Computed values

[PBEsol on HSE06 geometries] wurtzite ZnO, Cu_{Zn}-Al_{Zn} complex, charge +1, spin 1/2, about Cs symmetry, nucleus: Cu with 4 O at 1.92 to 2.18 Å, part of the defect and with the most spin (remark: transition-metal guests' couplings missed their lab check; much of the isotropic part may be the PAW potential's error; the orbital term is left out, and may be large): Fermi contact contribution to the ⁶³Cu hyperfine coupling = -165 MHz